First-principles data

| formula | symmetry | system | method | remark | result |
|---|---|---|---|---|---|
| Si2TaZr2 | #127 | - | AM05 | doubtful: the average over energy may be far from the value at the Fermi level itself, and can even change the other way | density of states within about 0.4 eV of the Fermi level 0.468 states/eV per atom |
| CaO2(001) surface | #71 | 6.8 Å film | r2SCAN meta-GGA | - | surface energy 0.85 J/m² |
| Sb6Se2Te7 | #8 | sheet, 2 layers | HSEsol | - | computed band gap 0.69 eV |
| Mg5O6Sr | #12 | - | vdW-DF-cx | doubtful: it includes the strain energy of another functional's geometry | formation energy -2.84 eV per atom |
| La2Rh2In | P4/mbm | (100) surface, 3.8 Å film | MS-B86bl | doubtful: it includes the strain energy of another functional's geometry | surface energy 0.92 J/m² |
| MgNZr3 | #221 | neutral Mg vacancy defect (VMg), 35-atom cell | r2SCAN+rVV10+SOC | - | density of states within about 0.4 eV of the Fermi level 0.571 states/eV per atom |
| Ge2Nb2W | #127 | - | MACE-MPA-0 (machine-learned potential) | - | shear modulus (Hill average) 91.55 GPa; Young's modulus (Hill average) 239.0 GPa; elastic constant C11 317.4 GPa; elastic constant C12 157.1 GPa; elastic constant C13 158.8 GPa; elastic constant C33 264.1 GPa |
| Ba2Br2HgO2 | #12 | S substituting for Br (SBr), 1 in 8 | r2SCAN meta-GGA | - | substitution energy 2.75 eV |